InSiTe3 (space group P-31m), W substituting for Te, 1 in 18 / r²SCAN+rVV10 (remark: doubtful: the moment doesn't fit the electron count, so bands are partly filled on this k-mesh) / theoretical HOMO-LUMO energy gap ΔEHL 0.000 eV
CuCrO2 (space group C2/m), neutral Cu-on-Cr antisite, 32-atom cell, from the pure elements / DFT-r2SCAN (remark: doubtful: it includes the strain energy of another functional's geometry) / formation energy 4.42 eV
skutterudite RhAs3, substitutional Ru on the Rh site, 1 of 8 replaced / MACE-MPA-0 (machine-learned potential) / energy of substitution 0.62 eV
U3Pd2PtIn3 (space group P-6) / DFT-PBEsol / cell volume per atom 20.9 Å3/atom
NbMoN2 (space group P-6m2), neutral Nb vacancy, 36 atoms per supercell, pure elements as reference / DFT-PBEsol / formation energy 1.37 eV
triclinic Ag2Mo2O7, substitutional Hg on the Ag site (5-fold site), 1 of 8 replaced / SCAN+rVV10 / highest spin magnetic moment among all atomic sites 0.232 μ_B
WV3Se8 (space group Cm) / rVV10 / cell volume per atom 20.9 Å3/atom
MgNiP (space group P4/nmm) / DFT-PBEsol / elastic stiffness coefficient c33 201.1 GPa / elastic stiffness coefficient c44 64.61 GPa / Poisson's ratio νH in the Hill approximation 0.278 / longitudinal sound velocity vl (polycrystalline) 6.530 km/s / transverse elastic wave velocity in the polycrystal 3.620 km/s / θD^el 499.5 K
cubic BaFeO3 (space group Pm-3m) / DFT-HSE06 (remark: doubtful) / spin polarisation in the vicinity of the Fermi level 98.92 %
RhPt3(111) (space group Pm-3m), 4.5-Å-thick slab / PBEsol+DMFT / largest persistent d-electron local moment in the paramagnet 0.349 μ_B / instantaneous d-shell moment (maximum over sites) 1.351 μ_B / QP mass enhancement 1.146
YCrPt6 (space group P4/mmm), substitutional Pd on the Pt site (next to 8 Pt and 4 Y), 1 of 24 replaced / DFT-PBEsol / energy of substitution 0.09 eV
HfCo6Si6 (space group P6/mmm) / r²SCAN+rVV10 / average DOS within approximately ±0.4 eV of the Fermi level 0.507 states/eV per atom
La4InTe3 (space group I4/mmm), neutral native In interstitial, 32 atoms per supercell, pure elements as reference / PET-OMAD-S (machine-learned potential) / formation energy 1.76 eV
Sc3Cu2Al7 (space group C2/m), substitutional Si on the Al site (6-fold site), 1 of 21 replaced / DFT-r2SCAN / unit-cell parameter a 9.170 Å / b 5.295 Å / c-axis length 8.767 Å / average distance from the dopant site to its 6 nearest neighbors 2.635 Å / relative change in volume per atom -0.790 %
Pd3PtAu2Zn2 (space group I4mm) / SG4 (remark: doubtful: it includes the strain energy of another functional's geometry) / ΔE_mix vs. P4/mmm Pd2AuZn and P4/mmm Pt2AuZn -1.981 meV/atom
SrPt2GaGe (space group P4/nmm), (100) surface, 8.6 Å film / DFT-PBEsol / work function φ 3.68 eV
CoPd4Al5 (space group P4/mmm), (110) surface, 6.3 Å film / DFT-HSE06 (remark: doubtful) / work function φ 4.83 eV
Zn4SeTe3 (space group P-43m), neutral native Te interstitial, simulation box of 32 atoms / DFT-HSE06 / theoretical maximum bandgap in the neighbourhood of the Fermi energy 1.959 eV / theoretical HOMO-LUMO energy gap ΔEHL 1.959 eV
NiTi2O5 (space group Cmcm), (001) surface, 4.9 Å film / DFT-HSE06 / E_surf 1.37 J m⁻²
K3BiO4(110) (space group P-1), 7.6-Å-thick slab / HISS+SOC / CBM depth below vacuum 2.30 eV
Co4Pt2Cu (space group R-3m) / optB88-vdW / average DOS within approximately ±0.2 eV of the Fermi level 0.995 states/eV per atom / spin polarisation in the vicinity of the Fermi level -66.13 % / highest spin magnetic moment among all atomic sites 1.721 μ_B
In2NAs (space group P1), neutral As vacancy (site 1 of 3), 24 atoms per supercell, pure elements as reference / r²SCAN+D3(BJ) / formation energy 1.73 eV
Sb4S3SeTe2 (space group Cm) / rVV10 / theoretical maximum bandgap in the neighbourhood of the Fermi energy 0.237 eV / theoretical HOMO-LUMO energy gap ΔEHL 0.237 eV
Ca2Pt7GaP3 (space group F222), substitutional S on the P site (4-fold site), 1 of 12 replaced / DFT-PBEsol (remark: doubtful: it relaxed to a cell whose proportions differ from the given one's by over 8%) / energy of substitution 0.19 eV